[r2SCAN+rVV10] Ba₄P in Fdd2: ρλ figure of merit along the worst transport axis = 333 ×10⁻¹⁶ Ω m², current spin polarization = 21 %
[DFT-r2SCAN] Ag2ScInO4 in P-3m1: 11 component of the elastic stiffness tensor in Voigt notation = 198 GPa, 12 component of the elastic stiffness tensor in Voigt notation = 72.6 GPa, 13 component of the elastic stiffness tensor in Voigt notation = 86.1 GPa, 33 component of the elastic stiffness tensor in Voigt notation = 340 GPa, 44 component of the elastic stiffness tensor in Voigt notation = 10.2 GPa, 14 component of the elastic stiffness tensor in Voigt notation = -0.1 GPa
[DFT-r2SCAN] Na₂GeO₃ in Cmc2₁: 44 component of the elastic stiffness tensor in Voigt notation = 46.8 GPa, 55 component of the elastic stiffness tensor in Voigt notation = 35.6 GPa, 66 component of the elastic stiffness tensor in Voigt notation = 17.7 GPa
[r2SCAN+U] CaMn₃(P₂O₇)₂ in P2₁/c: electron DOS mass m_de = 0.32 m₀, effective density of states in the conduction band at room temperature = 4.5e+18 per cm³, energy difference from the first conduction band to the next with the same spin = 0.79 eV, energy offset to the CBM of the other spin channel = 0.19 eV, effective hole mass = 20 m₀, hole DOS effective mass = 11 m₀
[DFT-r2SCAN] Na₂CaHgF₆ in R3: number of electrons in occupied 5d states per Hg atom = 9.9, mercury 5d band centre (filled states only, valence band top at zero) = -3.37 eV, number of electrons in occupied 2p states per F atom = 5.8, fluorine 2p band centre (filled states only, valence band top at zero) = -1.67 eV
[r2SCAN+U] Rb₂LiCeI₆ in Fm3̄m: average Rb Bader charge = 0.90 e, average Li Bader charge = 0.91 e, average Ce Bader charge = 1.84 e, average I Bader charge = -0.76 e
[DFT-r2SCAN] Hf₄GeC₂ in Cmcm: DOS at the Fermi level (SOC included) = 0.34 per eV per atom
[DFT-r2SCAN] Co13Pt3 in P-6m2: absolute value of the spin moment μ_S at the Pt site (SOC included) = 0.37 μ_B, total spin mag. moment incl. SO coupling = 25.37 μB per formula unit
[DFT-r2SCAN] Mg₄Rh₂Ag in R3̄m: ρλ figure of merit along the worst transport axis = 18.0 ×10⁻¹⁶ Ω m²
[DFT-r2SCAN] Ca₂Rh₅InAs₂ in P4/mbm: number of electrons in occupied 4d states per Rh atom = 8.5, centroid of the occupied Rh 4d PDOS (E_F = 0) = -2.57 eV, number of electrons in occupied 5s states per In atom = 1.2, centroid of the occupied In 5s PDOS (E_F = 0) = -6.30 eV, number of electrons in occupied 5p states per In atom = 2.3, centroid of the occupied In 5p PDOS (E_F = 0) = -2.87 eV
[DFT-r2SCAN] Mg₂Zn₂In in P4/mbm: electric field gradient (EFG) V_zz at magnesium nuclei = 0.66 ×10²¹ V/m², Mg-site field-gradient asymmetry parameter = 0.50, Mg NQCC (absolute value) = 3.20 MHz, highest zero-field quadrupole resonance frequency of the Mg nuclei = 0.919 MHz, electric field gradient (EFG) V_zz at zinc nuclei = -2.65 ×10²¹ V/m², Zn-site field-gradient asymmetry parameter = 0.13
[DFT-r2SCAN] Na₂CaLaF₈ in Pmmm: electric field gradient (EFG) V_zz at sodium nuclei = 0.22 ×10²¹ V/m², Na-site field-gradient asymmetry parameter = 0.63, Na NQCC (absolute value) = 0.562 MHz, highest zero-field quadrupole resonance frequency of the Na nuclei = 0.299 MHz, electric field gradient (EFG) V_zz at calcium nuclei = 1.22 ×10²¹ V/m², Ca-site field-gradient asymmetry parameter = 0.35
[DFT-r2SCAN] Y₃Mg₂In₄ in C2/m: number of electrons in occupied 4d states per Y atom = 2.2, centroid of the occupied Y 4d PDOS (E_F = 0) = -1.65 eV, number of electrons in occupied 5s states per In atom = 1.2, centroid of the occupied In 5s PDOS (E_F = 0) = -5.95 eV, number of electrons in occupied 5p states per In atom = 2.6, centroid of the occupied In 5p PDOS (E_F = 0) = -2.27 eV
[r2SCAN+U] Cs2V4O9 in P42/m: shortest V–O bond length = 1.63 Å, shortest Cs–O bond length = 3.18 Å
[DFT-r2SCAN] K₂SrBe₂F₈ in R3̄m: effective hole mass parallel to the ab plane = 17 m₀, hole effective mass along the c axis = 14 m₀
[DFT-r2SCAN] AgCu2O2(SO4)2 in C2/m: net magnetization = 0.07 μ_B/atom